First-principles data

ωB97M-V/SMD//B3LYP-D4 run on aqueous cleavage of the Si-N bond of Si(NH2)3-N(SiH3)2 (a cluster model of silicon nitride) by H2O2 with its O-O bond intact, 3 extra explicit H2O, [etchant] = 1 M, associative alternative to the lowest pathway found (remark: this method missed its lab check; ωB97M-V's Si-N barriers are far below those from measured etch rates) finished: overall free-energy barrier ΔG‡ (25 °C, largest climb from the reactants or any earlier minimum) = 81.0 kJ/mol
r2SCAN meta-GGA run on amorphous Ga-Zn-O with Ga:Zn = 2:1, Zn atom (bonded to 4 O; 3.54 Å from the defect) at an O vacancy (charge +2; the missing O was bonded to 2 Ga and 1 Zn; nearest metals Ga at 2.3 Å, Zn at 2.3 Å, Ga at 2.4 Å, Ga at 3.1 Å and Ga at 3.4 Å) (remark: not checked against measurements; a learned potential made the glass; without the cell's charged background, about 0.2 eV higher per unit of positive charge; with the core hole its sign may differ) finished: initial-state ΔBE(Zn 1s) vs. the Zn mean in the defect-free film = 0.01 eV, defect-induced initial-state shift in the Zn 1s binding energy of the same atom = 0.17 eV
r2SCAN ΔSCF on r2SCAN+rVV10 geometries run on bare (110) face of RuAl, F atom (bonded to Ta; F-Ta 1.87 Å) of intact adsorbed TaF5, surface coverage 1.00 nm⁻² (remark: not checked against measurements) finished: ΔE_B(F 1s) + Φ(adsorbate-free surface), relative to the average over 5 F bonded to Ta in gaseous TaF5 = -3.60 eV, initial-state part of the F 1s shift (relative to F bonded to Ta in gaseous TaF5, a mean over 5 such atoms, after adding the adsorbate-free surface's work function) = -0.85 eV, final-state (screening) part of the F 1s shift (relative to F bonded to Ta in gaseous TaF5, a mean over 5 such atoms, after adding the adsorbate-free surface's work function) = -2.75 eV
HSE06 hybrid DFT run on α-quartz germanium(IV) oxide (No. 152), N_O–N_O pair, charge -1, spin 1/2, about C1 symmetry, nucleus: Ge with 1 N at 1.75 Å and 3 O at 1.77 to 1.79 Å, 4.39 Å from the atom with the most spin (remark: this charge is never the stable one) finished: ⁷³Ge quadrupolar coupling constant = 59.0 MHz, EFG asymmetry parameter η = 0.18, N↑ − N↓ in the atom's Voronoi cell = 0.009 electrons, s-orbital spin population in the atom's PAW sphere = 0.003 electrons, p-orbital spin population in the atom's PAW sphere = 0.005 electrons, d-orbital spin population in the atom's PAW sphere = 0.002 electrons
HSE06 hybrid DFT run on ordered Hf0.5Zr0.5O2 (No. 7), Y_Zr–H_i pair, polar orthorhombic phase, Hf and Zr in alternate (001) planes, charge +1, spin 1/2, about C1 symmetry, nucleus: Zr with 7 O at 2.07 to 2.20 Å and 1 H at 2.43 Å, 3.2 Å from the atom with the most spin (remark: a lower, rearranged state exists; the isotropic part is numerically unsure by about 3 MHz; the isotropic part lacks core polarization) finished: smallest-magnitude principal value of the ⁹¹Zr hyperfine tensor = 2.65 MHz, intermediate-magnitude principal value of the ⁹¹Zr hyperfine tensor = 3.03 MHz, largest-magnitude principal value of the ⁹¹Zr hyperfine tensor = 3.36 MHz
rev-vdW-DF2 run on 3-atom bismuth cluster supported on β-Si3N4(10-10) bearing 4.5 NH2 and 4.5 NH per square nanometre, most stable configuration found, no reaction with the surface (remark: the same calculation in r2SCAN+rVV10 missed its lab check) finished: island binding energy per atom with respect to well-separated adatoms (> 0 if bound) = 1.76 eV, average energy per atom needed to remove all atoms of the cluster from the surface to vacuum as free atoms = 2.10 eV
rev-vdW-DF2 run on reaction Ru(C2H5)Cp(CO)2(g) + 5/2 HCHO(g) → Ru(s) + 7/2 C2H2(g) + 9/2 CO(g) + 4 H2(g) (remark: this method missed its lab check, putting depositions too far uphill) finished: electronic contribution to the reaction energy = 11.11 eV, free energy change of the reaction at 200 °C, 1 bar of each gas = 4.15 eV, free energy change of the reaction at 300 °C, 1 bar of each gas = 2.94 eV, free energy change of the reaction at 400 °C, 1 bar of each gas = 1.72 eV
DD-r2SCAN run on β-Ga2O3 (C2/m), Li on Ga's site next to S on O's site, in its lowest form at each charge (remark: not checked against measurements) finished: relaxation volume at charge -2, Fermi level at the top of the valence band = 10.6 Å³, relaxation volume in charge state -2 with the Fermi level at the conduction band minimum = -3.8 Å³, dE_f/dε_∥ ((001) biaxial strain, tension positive, charge state -2, E_F = E_VBM) = -142 meV/%, formation energy change per unit tensile strain under [100] uniaxial stress, q = -2, E_F at the valence band maximum = -6 meV/%
LDA on r2SCAN+rVV10 geometries run on a free-standing (011) film of 5 cation layers cut from polar orthorhombic (Pmn21) HfO2, indexed on a 3.4 × 5.1 × 3.8 Å cell, with 2 × (O replaced by NH) on each face per 43 Å² cell (remark: not checked against measurements; includes the effect of the field from its faces' net charge; it may have no barrier to the lower form; only metastable) finished: surface excess energy per unit area, averaged over the top and bottom surfaces and referenced to the crystal and free NH3 and H2O at 0 K = 2.485 J/m^2, energy above the monoclinic bulk (space group P21/c), with NH3 and H2O referenced to the free molecules at 0 K = 774.6 meV per cation
rev-vdW-DF2 run on H–Ge(100)(2×1) with one Ge–H bond per dimer atom, band of the rock of CH3 bonded to N (mixed with the rock of CH3 bonded to C; the lower in wavenumber of 2 such; 2 modes per cell) at the reacting site after the step Ge-H* + Hf(NEtMe)4 → Ge-NEtMe* + HfH(NEtMe)3, in-plane cell area of 1.3 nm² (remark: the product may have lower forms) finished: intensity-weighted band centre (harmonic) = 1093 1/cm
CCSD(T)//ωB97X-D3(BJ) run on gas-phase dissociative ionization e⁻ + Ru(allyl)I(CO) → Ru(allyl)I + CO⁺ + 2 e⁻ (remark: not checked against measurements; some of this molecule's thresholds have a large triples correction) finished: thermodynamic threshold (T = 0 K) = 16.13 eV
r2SCAN on HSE06 geometries run on cubic Y2O3 (Ia-3), Ti on Y's site, charge +2, spin 1/2, on the Y site with 6 O at a mean 2.28 Å, about C1 symmetry, nucleus: Y with 6 O at 2.21 to 2.40 Å, 2.25 Å from the atom with the most spin finished: N↑ − N↓ in the atom's Voronoi cell = -0.013 electrons
RPBE + defect scattering theory run on dinickel silicide (No. 62), C_i–V_Ni pair, 4c-site Ni vacancy, first neighbor Si at 2.32 Å (remark: not checked against measurements) finished: direction-averaged residual resistivity per atomic percent in the dilute limit = 24.9 μΩ cm per at.%
HSE06 (partly with r2SCAN force constants) + T-matrix and Boltzmann transport run on 4H-carborundum, H_C, 4H polytype, quasi-cubic (k) C site, q = -1, H displaced off the site, no free-carrier scattering, 1×10²⁰ cm⁻³, 300 K, RTA (remark: the same calculation in r2SCAN missed its lab check on dopants that give free carriers; the defect's scattering is probably a little low; from a small supercell, whose images affect the defect strongly; rough, as an atom is too loosely held to be harmonic) finished: vibrational frequency below which modes carry 50% of the phonon heat flux = 6.3 THz, phonon mean-free-path threshold below which 50% of heat conduction occurs = 52 nm
r2SCAN+rVV10 run on Na/Au(100) (single adatom) finished: d(ad–Au), shortest, most stable site = 2.99 angstrom, adatom height at the lowest-energy site, relative to the outermost atom of the clean surface = 2.18 angstrom, Bader partial charge at the energetically preferred site = 0.86 e, Hirshfeld spin moment (absolute value) of the adsorbed atom at its global-minimum adsorption site = 0.00 μ_B
r2SCAN meta-GGA run on monoclinic zirconium(IV) oxide, Cl_O–Sc_Zr pair, O site (3 × Zr, 2.05–2.16 Å), q = +2 (remark: such values missed their lab check, which had only other elements) finished: initial-state Zr 3d core-level binding energy shift relative to the pristine crystal for an atom 2.9 Å from the defect center = 0.47 eV, initial-state Zr 3d core-level binding energy shift relative to the pristine crystal for an atom 3.1 Å from the defect center = 0.53 eV, initial-state Zr 3d core-level binding energy shift relative to the pristine crystal for an atom 3.8 Å from the defect center = 0.55 eV
HSE06 hybrid DFT run on Si on Hf's site near the interface of HfO2 on Si(001), depth 2.9 Å in a-HfO2 from interface 2, the lower face of Si(001), with 6 O nearest neighbours (remark: one site in one model; shallow levels aren't counted; includes a wider rearrangement of the stack) finished: most stable charge state over the full Si bandgap = 0.00 e
r2SCAN meta-GGA run on (100) zirconium trialuminide surface (No. 139), D023 structure, 16.0 Å slab, relaxed in the 1×1 cell, cut between atomic planes 2.00 Å apart, with Zr and Al outermost on both sides, for the Zr atom 0.13 Å below the outermost atom finished: outward displacement from the ideal bulk position = 0.02 angstrom, lateral displacement relative to the bulk-terminated position = 0.09 angstrom, Bader charge = 0.92 e, shortest zirconium-aluminum distance = 2.809 angstrom
PBEsol on HSE06 geometries run on θ-aluminum(III) oxide (No. 12), N_O–H_i pair, charge -1, spin 1/2, on the O site with 3 Al at a mean 1.83 Å, about Cs symmetry, nucleus: Al with 4 O at 1.78 to 1.84 Å, 2.18 Å from the atom with the most spin, mean of 2 alike (remark: this charge is never the stable one) finished: aluminum-27 nuclear quadrupole coupling eQV_zz/h = 3.16 MHz, N↑ − N↓ in the atom's Voronoi cell = 0.111 electrons
LAK on r2SCAN geometries run on In-Ga-Zn oxide (amorphous, 1:3:2 metal atomic ratio), O atom (bonded to 1 In and 2 Ga; 3.89 Å from the defect) at an O vacancy holding one H (charge -1; as H on metal; the missing O was bonded to 2 Ga and 1 Zn; nearest metals Ga at 1.6 Å, Zn at 1.7 Å, Ga at 1.9 Å, Ga at 2.9 Å and Zn at 3.4 Å) (remark: such values missed their lab check; a learned potential made the glass; it may ionize in a larger cell; metals trap two of the electrons, and in HSE06 such forms are almost never as stable as charge +1) finished: ¹⁷O NMR quadrupolar coupling parameter C_Q = -3.43 MHz
rev-vdW-DF2//r2SCAN+rVV10 run on rearranged form of fluorinated wurtzite ZnO(10-10), with F, after replacing 2.2 O per nm² by 2 F each, reaction O(surface) + 2 HF(g) → 2 F(surface) + H2O(g), 1.34 nm² cell (remark: not checked against measurements; a rebuilt layer, which a real surface needn't reach) finished: average reaction energy from zero to this coverage = -0.70 eV
BEEF-vdW on rescaled rev-vdW-DF2 geometries run on substitutional Pt at the Zr site 4.6 Å below the Si-terminated ZrSi2(021) surface, c < a < b setting, Pt moves off the lattice site on relaxation (remark: the same calculation in rev-vdW-DF2 missed its lab check on pure metals) finished: Pt-for-Zr substitution energy vs. solid platinum and zirconium = 2.78 eV
DD-PBE0 on HSE06 geometries run on diamond (carbon), Be_C–C_i pair, charge -1, spin 1/2, about C1 symmetry, nucleus: C with 4 C at 1.48 to 1.56 Å, 2.05 Å from the atom with the most spin (remark: this charge is never the stable one) finished: carbon-13 contact hyperfine coupling = 49.8 MHz, ¹³C anisotropic hyperfine parameter b (A∥ = a + 2b) = 3.55 MHz, N↑ − N↓ in the atom's Voronoi cell = 0.035 electrons
ωB97X-D3(BJ) run on transition state of the gas-phase abstraction Cu(P(CH3)3)Cp + O → Cu(P(CH2)(CH3)2)Cp + OH, triplet pathway finished: absolute frequency of the imaginary mode = 1936 1/cm, d(Cu–O) of the additional bond between the reactants = 1.91 angstrom, Mayer bond order (MBO) of the additional Cu–O bond linking the reactants = 0.74, d(C–O) of the additional bond between the reactants = 2.42 angstrom, Mayer bond order (MBO) of the additional C–O bond linking the reactants = 0.13, sum of Hirshfeld charges on the atoms of the first reactant = 0.41 e
GGA-PBEsol run on α-cristobalite SiO2(101) with a single-silanol density of 4.9 nm⁻², band of the Si-O stretch of O bonded to Mg and Si (one mode per cell) at the reacting site after the step O-SiMe3* + MgCp2 → O-Mg(C5H5)* + Si(C5H5)Me3 (earlier: SiMe3(NMe2) binds at O-H and loses NMe2 as HNMe2), in-plane cell area of 1.6 nm² (remark: such values missed their lab check in r2SCAN+rVV10; the product may have lower forms) finished: harmonic wavenumber = 1007 1/cm
r2SCAN+rVV10 run on Zn substituting for Al at the coincidence interface of Al-terminated θ-CuAl2(001) with two sheets of graphene, Al-site substitution (most open site), one solute atom every 1.08 nm², 3:20 lattice match of surface cells, rotated 15°, graphene under 3.5% and -0.4% strain (remark: not checked against measurements; an idealized interface, with no sites tried inside the graphene) finished: energy of the segregated solute minus that of the solute on a substitutional site in bulk CuAl2 = -0.19 eV
r2SCAN+rVV10 run on Br/Si(111), coverage 7.8 Br nm⁻², adsorbed on the clean 2×2 adatom/rest-atom reconstruction, surface area of 1.53 nm² per cell (remark: a rebuilt layer, which a real surface needn't reach) finished: mean net atomic charge (Bader) of added Br with 1 Si neighbours = -0.67 e, average Br-Si distance for added Br with 1 bonded Si neighbors = 2.226 angstrom
PBE0-D3(BJ)/SMD//B3LYP-D4 with no outer waters run on aqueous conversion of [MoO(C5H7O2)(OH)2(H2O)] (distorted octahedral, doublet, ligand bound by 2 carbonyl O) to [MoO(C5H7O2)(OH)2] (square pyramidal, doublet, ligand bound by 2 carbonyl O), balanced by liquid water; ligand, in any protonation state: acetylacetonate (remark: not checked against measurements) finished: ΔG°(25 °C) = -9.7 kJ/mol
r2SCAN meta-GGA run on zircon-type hafnium(IV) silicate, Ag_i (remark: this charge state isn't settled) finished: net atomic charge of Ag from Bader analysis, defect charge state -3 = -0.19 e, net atomic charge of Ag from Bader analysis, defect charge state -4 = -0.12 e
RPBE//rev-vdW-DF2 run on loss of one O atom from adsorbed HCOOH to the Ir(111) surface, leaving CHOH* and O*, at a CO precoverage of 7.8 per nm², in-plane cell area 1.03 nm² (remark: the layer rearranges into a higher form than its reference, and a lower one may exist; the barrier may be too high, as the path starts above the reactants' lowest state) finished: activation energy of the reverse reaction from the separately adsorbed products = 0.83 eV
r2SCAN+rVV10 run on polar orthorhombic (Pca21) Hf0.25Zr0.75O2 with Ti on 3.12% of the cation sites, stress-free, one quasi-random Zr24Hf7TiO64 cell finished: mean Born effective charge on Ti atoms = 5.25 e, mean Born effective charge on Zr atoms = 5.37 e, mean Born effective charge on Hf atoms = 5.28 e, mean Born effective charge on O atoms = -2.67 e
LAK on r2SCAN geometries run on In-Ga-Zn oxide (amorphous, 3:2:1 metal atomic ratio), O atom (bonded to 2 In, 1 Ga and 1 Zn; to 1 In, 1 Ga and 1 Zn without the defect; 3.84 Å from the defect) at an O vacancy (charge 0; the missing O was bonded to 1 In, 1 Ga and 1 Zn; nearest metals In at 1.8 Å, Ga at 2.5 Å, Zn at 2.6 Å, Zn at 2.7 Å and In at 3.3 Å) (remark: such values missed their lab check; a learned potential made the glass; it may ionize in a larger cell) finished: ¹⁷O NMR quadrupolar coupling parameter C_Q = -3.98 MHz